Crystal & Space group & Case & Theory & Remark & S self-force constant (same in all directions) [eV/Å²] \\
\hline
diamond-cubic Ge & Fd-3m & S on Ge's site, charge +2 & GGA-PBEsol & from a small supercell, whose images affect the defect strongly; the host's gap nearly or wholly closes in this functional; the force constants are rough; sensitive to a small gap between the defect's levels & 4.9 \\